Computed values

With DFT (PBEsol), we obtain for SrRu2S6 (space group P-31m, No. 162) a bulk modulus of 100 GPa.
With HSE06 hybrid DFT, we obtain for Al2B2P3As (space group P3m1) a bulk modulus of 108 GPa.